Calculated properties

Q: What does r2SCAN+rVV10 give for the (111̄) GeI₂Cl surface (space group No. 12)?
A: The surface energy σ is 0.1 J m-2.

Task: estimate the r²SCAN result for the (115) surface of Nb4Au (space group Fmmm).
Answer: surface energy σ 2.0 J m-2

Task: estimate the r²SCAN result for the (101̄1) ZnMg₂LaP₃ surface (space group No. 194) (remark: may be polar).
Answer: surface energy σ 0.9 J m-2

Q: What does r2SCAN+rVV10 give for the (001) Sn₅La₁₂S₂₈ surface (space group No. 1)?
A: The surface energy σ is 0.8 J m-2.

Q: What does r²SCAN give for the (103) surface of MgCdO2 (space group I-42d)?
A: The surface energy σ is 1.4 J m-2.

Q: What does r2SCAN+rVV10 give for the (21̄1̄3) In₂Zn₃Te₆ surface (space group No. 146) (remark: may be polar)?
A: The surface energy σ is 0.5 J m-2.

Q: What does r²SCAN give for the (110) Ir3Ge7-type trimolybdenum heptaantimonide surface?
A: The surface energy σ is 1.0 J m-2.

Task: estimate the r²SCAN result for the (210) URh₂O₆ surface (space group No. 136) (remark: may be polar).
Answer: surface energy σ 1.6 J m-2

Q: What does r2SCAN+rVV10 give for the (100) surface of LaTiBi3 (space group Pbcm)?
A: The surface energy σ is 0.9 J m-2.

Q: What does r²SCAN give for the (221) InPr₂Ge₂ surface (space group No. 127)?
A: The surface energy σ is 0.9 J m-2.

Task: estimate the r²SCAN result for the (041) PbAuPd surface (space group No. 63).
Answer: surface energy σ 0.7 J m-2

Q: What does r²SCAN give for the (011) Ga₂PbO₅ surface (space group No. 63)?
A: The surface energy σ is 0.9 J m-2.